DFT results

| Formula | Space group | Theory | Remark | Result |
|---|---|---|---|---|
| Pt4Cu7Au | P-3m1 | r2SCAN meta-GGA | - | states at the Fermi level per eV per atom of its element (Pt 5d) 0.51; states at the Fermi level per eV per atom of its element (Cu 3d) 0.10; states at the Fermi level per eV per atom of its element (Au 5d) 0.096 |
| monoclinic Sr2AgBiO6 (strontium silver bismuth oxide) | P2_1/c | r2SCAN + SOC | - | valence spin splitting 0.00 meV; valence spin splitting coefficient α 0.00 eV Å; conduction spin splitting 0.00 meV; conduction spin splitting coefficient α 0.00 eV Å |
| C10H10Cl4N4Zn | C2/c | r2SCAN+rVV10 shifted to the HSE06 gap | - | refractive index at 589 nm (at 35° from c) 1.69; refractive index at 589 nm (along b) 1.77; refractive index at 589 nm (at 52° from a) 2.02 |
| NiCr3S6 | R-3 | r2SCAN meta-GGA | metallic, and in good metals electrons carry most of the heat | bulk over shear modulus 1.82; longitudinal sound speed 5.51 km/s; transverse sound speed 3.10 km/s; mean sound speed 3.45 km/s; Debye temperature 401 K; minimum lattice thermal conductivity 0.99 W/(m K) |
| rhombohedral K2Cu3CdF12 (potassium copper cadmium fluoride) | R-3m | r2SCAN meta-GGA | - | nearest neighbours (Cu–F) 1.88 Å; nearest neighbours (Cd–F) 2.26 Å; nearest neighbours (K–F) 2.75 Å |
| V3PdN | Cmcm | r2SCAN meta-GGA | - | states at the Fermi level 0.65 per eV per atom |
| monoclinic Mn2IrBr8 (manganese iridium bromide) | C2/m | r2SCAN+U+rVV10 | - | states at Fermi level with spin-orbit coupling 0.19 per eV per atom |
| tetragonal RbCo2As2 (rubidium cobalt arsenide) | I4/mmm | r2SCAN meta-GGA | - | states at the Fermi level per eV per atom of its element (Co 3d) 0.51; states at the Fermi level per eV per atom of its element (As 4s) 0.006; states at the Fermi level per eV per atom of its element (As 4p) 0.30 |
| tetragonal MgRu5Si4 (magnesium ruthenium silicide) | P4/mmm | r2SCAN meta-GGA | - | density 8.30 g/cm³ |
| triclinic C16H24N2NiO14S2 | P-1 | r2SCAN+rVV10 shifted to the HSE06 gap | - | refractive index at 589 nm (at 23° from a) 1.56; refractive index at 589 nm (at 53° from b) 1.88; refractive index at 589 nm (at 41° from b) 2.81 |
| tetragonal Ba4AlAs4 (barium aluminum arsenide) | P4_2/nmc | r2SCAN+rVV10 | - | volume 33.5 Å³/atom |
| tetragonal intermetallic TaRhPt2 | P4/mmm | r2SCAN meta-GGA | - | interband ε2 (0.5 eV) 20; interband ε2 (0.75 eV) 29; interband ε2 (1 eV) 44; interband ε2 (1.25 eV) 34; interband ε2 (1.5 eV) 23; interband ε2 (2 eV) 35 |